Within TPSSh, ordered In₀.₂Ga₀.₆Al₀.₂Sb in Imm2 is found to have a calculated lowest direct bandgap of 0.634 eV.

Within DFT-HSE06, AgLaOSe in P4/nmm is found to have a calculated lowest direct bandgap of 2.181 eV.

Within DFT-HSE06, Ga₃Al₃InP₄Sb₃ in Cm (+1.5% (001) biaxial strain) is found to have a calculated lowest direct bandgap of 1.028 eV, an elastic strain energy of 4.309 meV per atom and an avg. in-plane stress (+ = tension) of 1.852 GPa.

Within GW (G0W0@r2SCAN), Ga5P4Sb in R3m (at 4.5 GPa) (remark: doubtful) is found to have a calculated lowest direct bandgap of 0.974 eV.

Within DFT-PBEsol, ordered Mg₂Sn₀.₅Si₀.₅O₄ in F4̄3m is found to have a calculated lowest direct bandgap of 3.156 eV.

Cs₂SrZnBr₆ (cesium strontium zinc bromide) in Fm3̄m was studied in DFT-r2SCAN, where its calculated lowest direct bandgap equals 3.578 eV.

GaCdSbTe in R3m was studied in mBJ, where its calculated lowest direct bandgap equals 0.697 eV.

Ga3PAs2 in P3m1 (+1% uniaxial strain along [0001]) was studied in DFT-r2SCAN, where its calculated lowest direct bandgap equals 1.201 eV.